Calculated properties

DFT-r2SCAN predicts that Ga5InP3Sb3 (P3m1, no. 156) has a formation energy from the elements of -0.24 eV/atom.
DFT-r2SCAN predicts that Ti4Pt4In2BiSb (I-4) (+1.5% uniaxial strain along [110]) has a theoretical energy gap of 0.85 eV.
DFT-PBEsol gives the magnesium zinc sulfide MgZn3S4 (P-43m, no. 215) an average volume per atom of 20.0 Å³/atom.
DFT-PBEsol gives RhNiZn2 (P4/mmm) an average volume per atom of 12.4 Å³/atom.